With r²SCAN, we obtain for thorium nickel carbide (Th2NiC2) (#139) an elastic shear modulus of 55 GPa and a Young's modulus of 145 GPa.

Calculations on InNb3O9 (P21) with r²SCAN yield an elastic shear modulus of 43 GPa and a Young's modulus of 111 GPa.

Calculations on Sb2SiTe4 (#166) with r2SCAN+rVV10 yield an elastic shear modulus of 25 GPa and a Young's modulus of 60 GPa.

With revTPSS, we obtain for zirconium cobalt silicide (ZrCo2Si2) (#139) an elastic shear modulus of 126 GPa and a Young's modulus of 315 GPa.